DFT results

We ran DFT (r2SCAN) on Au2InAl (space group P21/m) and found that its colour CIELAB (L*) is 88, its colour CIELAB (a*) is 2, its colour CIELAB (b*) is -2 and its colour CIELAB (C*) is 3.
We ran DFT (r2SCAN) on SrAg (space group Pnma) and found that its colour CIELAB (L*) is 82, its colour CIELAB (a*) is 5, its colour CIELAB (b*) is 0.00 and its colour CIELAB (C*) is 5.
We ran DFT (r2SCAN) on Ti2IrCu (space group Fm-3m) and found that its colour CIELAB (L*) is 70, its colour CIELAB (a*) is -2, its colour CIELAB (b*) is -5 and its colour CIELAB (C*) is 5.
When monoclinic SrPd8P2 (space group C2/m) is calculated with DFT (r2SCAN), the colour CIELAB (L*) is 80, the colour CIELAB (a*) is 0.00, the colour CIELAB (b*) is 3 and the colour CIELAB (C*) is 3.
We ran DFT (r2SCAN) on tetragonal SrZnSbH (space group P4/nmm) and found that its colour CIELAB (L*) is 69, its colour CIELAB (a*) is 1, its colour CIELAB (b*) is -10 and its colour CIELAB (C*) is 10.
We ran r2SCAN+rVV10 on Pt3RhTe8 (space group R-3m) and found that its colour CIELAB (L*) is 76, its colour CIELAB (a*) is -1, its colour CIELAB (b*) is 3 and its colour CIELAB (C*) is 3.
When rhombohedral Pd3RhSe8 (space group R-3m) is calculated with r2SCAN+rVV10, the colour CIELAB (L*) is 76, the colour CIELAB (a*) is 0.00, the colour CIELAB (b*) is 4 and the colour CIELAB (C*) is 4.
When rhombohedral Zr2CSe (space group R-3m) is calculated with DFT (r2SCAN), the colour CIELAB (L*) is 67, the colour CIELAB (a*) is 3, the colour CIELAB (b*) is 4 and the colour CIELAB (C*) is 5.
We ran r2SCAN+rVV10 on monoclinic ScTiTe4 (space group P2/m) and found that its colour CIELAB (L*) is 68, its colour CIELAB (a*) is 1, its colour CIELAB (b*) is 8 and its colour CIELAB (C*) is 8.
When hexagonal HfRu6P4 (space group P-6m2) is calculated with DFT (r2SCAN), the colour CIELAB (L*) is 77, the colour CIELAB (a*) is 2, the colour CIELAB (b*) is -2 and the colour CIELAB (C*) is 3.
We ran DFT (r2SCAN) on monoclinic Ag5Ga2Al2 (space group C2/m) and found that its colour CIELAB (L*) is 90, its colour CIELAB (a*) is -1, its colour CIELAB (b*) is 0.00 and its colour CIELAB (C*) is 1.
When tetragonal TiVGa (space group P4/nmm) is calculated with DFT (r2SCAN), the colour CIELAB (L*) is 79, the colour CIELAB (a*) is 0.00, the colour CIELAB (b*) is 4 and the colour CIELAB (C*) is 4.